Simulation summary

Calculations on brookite (titanium dioxide) (-0.75% equibiaxial strain in (001)) with Buckingham (force field) yield an energy relative to the unstrained cell of 1.093 meV/atom and a mean in-plane stress, positive in tension of -2.221 GPa.
Calculations on Ag1 Ti2 [I4/mmm, No. 139] (-2.25% uniaxial strain parallel to [001]) with MACE-MPA-0 (machine-learned potential) yield an energy relative to the unstrained cell of 2.241 meV/atom and a uniaxial stress, positive in tension of -1.809 GPa.
Calculations on Ir2Sn2SeS [Pc] (+2.4% biaxial strain in the (010) plane) with DFT (r2SCAN) yield an energy relative to the unstrained cell of 18.68 meV/atom and a mean in-plane stress, positive in tension of 6.088 GPa.
With OFR2, we obtain for bcc Fe [Im-3m] (+2% biaxial strain in the (110) plane) (remark: doubtful) an energy relative to the unstrained cell of 9.286 meV/atom.
Calculations on PtAgCuAl [Pmmm] (+1.6% biaxial strain in the (001) plane) with PET-MAD-S 1.6 (machine-learned potential) yield an energy relative to the unstrained cell of 4.740 meV/atom and a mean in-plane stress, positive in tension of 3.206 GPa.
Calculations on Hf2PdN [Cmcm] (+2% uniaxial strain along [100]) with MACE-MPA-0 (machine-learned potential) yield an energy relative to the unstrained cell of 3.920 meV/atom and a uniaxial stress, positive in tension of 4.178 GPa.
Calculations on Eu1 Ge3 Pt1 [I4mm, No. 107] (shear strain of +1.5% between the [100] and [001] directions) with MACE-MPA-0 (machine-learned potential) yield an energy relative to the unstrained cell of 0.567 meV/atom and a shear stress of 0.586 GPa.
Calculations on Co4 Cr3 Fe1 [I4/mmm, No. 139] (-3% equibiaxial strain in (001)) with MEAM (force field) yield an energy relative to the unstrained cell of 8.692 meV/atom and a mean in-plane stress, positive in tension of -4.620 GPa.
With DFT (r2SCAN), we obtain for Al1 Co5 Ir1 Mo1 [Amm2, No. 38] ((100) biaxial strain, ε∥ = -1.5%, ε⊥ = 0) an energy relative to the unstrained cell of 11.18 meV/atom and a mean in-plane stress, positive in tension of -10.32 GPa.
Calculations on Hg5 S2 Te4 Zn1 [P3m1, No. 156] (-1% uniaxial strain parallel to [11̄00]) with Stillinger-Weber (force field) yield an energy relative to the unstrained cell of 0.408 meV/atom and a uniaxial stress, positive in tension of -0.432 GPa.
Calculations on La1 O4 Y2 [Cmcm, No. 63] (-1.5% equibiaxial strain in (001)) with DFT (r2SCAN) yield an energy relative to the unstrained cell of 5.836 meV/atom and a mean in-plane stress, positive in tension of -4.204 GPa.
With PET-OMat-S (machine-learned potential), we obtain for O29 W10 [P2/m, No. 10] (shear strain of +1.2% between the [001] and [010] directions) an energy relative to the unstrained cell of 0.430 meV/atom and a shear stress of 0.778 GPa.
Calculations on N5 Sc4 Y1 [R3̄m, No. 166] (+2% uniaxial strain parallel to [11̄00]) with DFT (PBEsol) yield an energy relative to the unstrained cell of 5.058 meV/atom and a uniaxial stress, positive in tension of 6.965 GPa.
Calculations on ordered Ge₀.₈₇₅Si₀.₁₂₅ [P4̄m2, No. 115] (-1% uniaxial strain parallel to [100]) with DFT-LDA yield an energy relative to the unstrained cell of 0.944 meV/atom and a uniaxial stress, positive in tension of -1.369 GPa.
Calculations on PtNi4 [I4/m] (+0.8% biaxial strain in the (001) plane) with MEAM (force field) yield an energy relative to the unstrained cell of 1.177 meV/atom and a mean in-plane stress, positive in tension of 2.038 GPa.
With DFT (r2SCAN), we obtain for K1 Nb1 S3 [Amm2, No. 38] (uniaxial ε_[001] = -3.6%, ε⊥ = 0) (remark: doubtful: it relaxed to a cell whose proportions differ from the given one's by over 8%) an energy relative to the unstrained cell of 4.212 meV/atom and a uniaxial stress, positive in tension of -1.413 GPa.